Computed values

HSEsol+SOC run on Ge2STe (P21/m), (110) face, t_film = 6.6 Å finished: electron affinity = 3.81 eV
RS-DDH run on SnHfO4 (P-421m) finished: calculated widest gap near the Fermi level = 5.043 eV, calculated gap between filled and empty levels = 5.043 eV
r²SCAN run on NbNaKOF5 (P4/nmm), (100) face, t_film = 6.0 Å finished: ionization potential = 8.44 eV
GGA-PBEsol run on SnNbTi2 (Cmcm), (010) face, t_film = 9.6 Å finished: work function = 4.53 eV